Within hybrid DFT (HSE06), a near-interfacial C_i defect in the SiO2-on-4H-SiC(1-100) structure (0.1 Å into the amorphous SiO2 from interface 1, bonded to 1 C + 1 O + 1 Si at charge +2, bonded to 1 C + 3 Si at charge -2) (remark: one site in one model; includes a wider rearrangement of the stack; this method missed its lab check) is found to have a Fermi level above the 4H-SiC VBM at which charge states +2 and 0 have equal formation energy of 0.93 eV, a +2/0 ionization level below the CBM of 4H-SiC of 2.21 eV, a (+2/0) charge transition level above the a-SiO2 VBM of 3.08 eV, a depth of the (+2/0) defect level below the conduction band edge of amorphous SiO2 of 4.39 eV, a Fermi level above the 4H-SiC VBM at which charge states 0 and -1 have equal formation energy of 2.88 eV and a 0/-1 ionization level below the CBM of 4H-SiC of 0.25 eV.